DFT results

crystal & space group & functional & remark & mixing enthalpy with respect to P21/m LaAlSe$_{2}$ and P21/m LaAlS$_{2}$ [meV atom⁻¹] \\
\hline
ordered LaAlSe$_{0.5}$S$_{1.5}$ & #6 & GGA-PBEsol & doubtful: the cell and its end members may not have kept one structure & 12.15 \\